Calculated properties

Crystal & Symmetry & System & Method & Calculated bandgap [eV] \\
\hline
Y6Co4NiPd & I4/mmm, No. 139 & under uniaxial strain of +2.4% in the [100] direction & HISS & 0.00 \\